Calculated properties

niobium trialuminide (I4/mmm), D0₂₂ structure, equibiaxial tensile loading of the (100) plane, plane normal stress-free | DFT-PBEsol | mean in-plane true stress σ∥ (biaxial ε = 0.8%): 2.13 GPa | mean in-plane true stress σ∥ (biaxial ε = 2%): 5.05 GPa | mean in-plane true stress σ∥ (biaxial ε = 4%): 9.19 GPa | mean in-plane true stress σ∥ (biaxial ε = 6%): 12.4 GPa | mean in-plane true stress σ∥ (biaxial ε = 8%): 14.8 GPa